Crystal  Space group  Case  Theory  Remark  Surface energy γ [J/m²]
Hf2ZrSiC4  P3m1  (11-20) facet, 5.2 Å thick film  PET-OMat-S (machine-learned potential)  -  1.62
MgIr4  I4/m  (110) facet, 4.3 Å thick film  DFT (PBEsol)  -  2.95
Ba2ThCu2S5  C2/m  (010) facet, 8.1 Å thick film  DFT (PBEsol)  -  0.79
K2IrBr6  C2/m  (001) surface, 11.9 Å film  DFT (PBEsol)  -  0.08
ordered Ga0.8Al0.2As  I-4  (100) facet, 13.5 Å thick film  r2SCAN meta-GGA  doubtful: it includes the strain energy of another functional's geometry  1.16
HfTaMn2  P4/mmm  (110) facet, 6.5 Å thick film  DFT (PBEsol)  -  2.77
MgHgSe2  Pna21  (100) surface, 14.8 Å film  r2SCAN+D3(BJ)-ATM+SOC  doubtful: it includes the strain energy of another functional's geometry  0.40
SrMg4Ga2  Cmmm  (100) surface, 6.8 Å film  optB88-vdW  doubtful: it includes the strain energy of another functional's geometry  0.91
Co2Ag3Al3  Cm  (010) facet, 7.2 Å thick film  PET-OMat-S (machine-learned potential)  -  1.35
Mg8PdAu2  Immm  (001) facet, 18.7 Å thick film  PET-OMat-S (machine-learned potential)  -  0.83
Ir3Zn  Imm2  (100) facet, 5.4 Å thick film  DFT (PBEsol)  -  2.87
Hf2NbAg  P4/mmm  (110) facet, 7.1 Å thick film  SevenNet-l3i5 (machine-learned potential)  -  1.24